- orthorhombic strontium lanthanum nickel oxide (SrLaNiO$_4$) (Cmcm): PW91 electronic density of states near the Fermi level (within about 0.4 eV) 0.222 states/eV per atom